## Lu5Au2Te2 (Cmce), r2SCAN structure, axes b < c < a
DFT-HSE06 results
remark: without dispersion, so weakly bound layers or chains may lie too far apart
areal ballistic conductance for transport normal to the (111) plane: 0.212 ×10¹⁵ S/m²

## IrNbSi (Pnma), after r2SCAN structural relaxation, unit cell with b < a < c
LAK results
areal ballistic conductance for transport normal to the (111) plane: 0.166 ×10¹⁵ S/m²

## Tl₅La₃ (Cmcm), after r2SCAN structural relaxation, unit cell with b < a < c
DFT-HSE06 results
areal ballistic conductance for transport normal to the (001) plane: 0.249 ×10¹⁵ S/m²
areal ballistic conductance for transport normal to the (100) plane: 0.255 ×10¹⁵ S/m²
areal ballistic conductance for transport normal to the (010) plane: 0.206 ×10¹⁵ S/m²
areal ballistic conductance for transport normal to the (110) plane: 0.229 ×10¹⁵ S/m²
areal ballistic conductance for transport normal to the (101) plane: 0.248 ×10¹⁵ S/m²
areal ballistic conductance for transport normal to the (011) plane: 0.238 ×10¹⁵ S/m²

## Tl₃Lu₅ (P6₃/mcm), r2SCAN lattice parameters and atomic positions
DFT-HSE06 results
areal ballistic conductance for transport normal to the (0001) plane: 0.233 ×10¹⁵ S/m²
areal ballistic conductance for transport normal to the (101̄0) plane: 0.236 ×10¹⁵ S/m²
areal ballistic conductance for transport normal to the (112̄0) plane: 0.240 ×10¹⁵ S/m²
areal ballistic conductance for transport normal to the (101̄1) plane: 0.248 ×10¹⁵ S/m²

## BiPtSe (P213), r2SCAN structure
DFT-HSE06 results
areal ballistic conductance for transport normal to the (001) plane: 0.351 ×10¹⁵ S/m²
areal ballistic conductance for transport normal to the (110) plane: 0.325 ×10¹⁵ S/m²
areal ballistic conductance for transport normal to the (111) plane: 0.333 ×10¹⁵ S/m²

## PbAl₅Ba₅ (P6̄m2), r2SCAN lattice parameters and atomic positions
r2SCAN+SOC results
areal ballistic conductance for transport normal to the (0001) plane: 0.132 ×10¹⁵ S/m²
areal ballistic conductance for transport normal to the (101̄0) plane: 0.150 ×10¹⁵ S/m²
areal ballistic conductance for transport normal to the (112̄0) plane: 0.157 ×10¹⁵ S/m²
areal ballistic conductance for transport normal to the (101̄1) plane: 0.162 ×10¹⁵ S/m²

## V3B2 (P4/mbm)
DFT-r2SCAN results
remark: not checked against measurements
areal ballistic conductance for transport normal to the (001) plane: 0.696 ×10¹⁵ S/m²
areal ballistic conductance for transport normal to the (100) plane: 0.494 ×10¹⁵ S/m²
areal ballistic conductance for transport normal to the (110) plane: 0.482 ×10¹⁵ S/m²
areal ballistic conductance for transport normal to the (101) plane: 0.635 ×10¹⁵ S/m²
areal ballistic conductance for transport normal to the (111) plane: 0.597 ×10¹⁵ S/m²
ballistic conductance per area, mean over all planes: 0.544 ×10¹⁵ S/m²

## Ni₄LaSi (Cmmm), crystal structure from r2SCAN, cell edges c, a, b in order of increasing length
r2SCAN+SOC results
areal ballistic conductance for transport normal to the (111) plane: 0.580 ×10¹⁵ S/m²

## α-wolfram
LAK results
remark: not checked against measurements
areal ballistic conductance for transport normal to the (001) plane: 0.781 ×10¹⁵ S/m²
areal ballistic conductance for transport normal to the (110) plane: 0.698 ×10¹⁵ S/m²
areal ballistic conductance for transport normal to the (111) plane: 0.736 ×10¹⁵ S/m²
ballistic conductance per area, mean over all planes: 0.738 ×10¹⁵ S/m²

## NaAlGe (P4/nmm), r2SCAN structure
DFT-HSE06 results
areal ballistic conductance for transport normal to the (001) plane: 0.0159 ×10¹⁵ S/m²
areal ballistic conductance for transport normal to the (100) plane: 0.0778 ×10¹⁵ S/m²
areal ballistic conductance for transport normal to the (110) plane: 0.0872 ×10¹⁵ S/m²
areal ballistic conductance for transport normal to the (101) plane: 0.0699 ×10¹⁵ S/m²
areal ballistic conductance for transport normal to the (111) plane: 0.0814 ×10¹⁵ S/m²

## Ir₃Li (Imm2), relaxed using the r2SCAN functional, a the shortest axis and b the longest
DFT-HSE06 results
areal ballistic conductance for transport normal to the (111) plane: 1.08 ×10¹⁵ S/m²

## PdYGe (Imm2), relaxed using the r2SCAN functional, a the shortest axis and b the longest
DFT-PBEsol results
areal ballistic conductance for transport normal to the (001) plane: 0.205 ×10¹⁵ S/m²
areal ballistic conductance for transport normal to the (100) plane: 0.413 ×10¹⁵ S/m²
areal ballistic conductance for transport normal to the (010) plane: 0.198 ×10¹⁵ S/m²
areal ballistic conductance for transport normal to the (110) plane: 0.407 ×10¹⁵ S/m²
areal ballistic conductance for transport normal to the (101) plane: 0.375 ×10¹⁵ S/m²
areal ballistic conductance for transport normal to the (011) plane: 0.207 ×10¹⁵ S/m²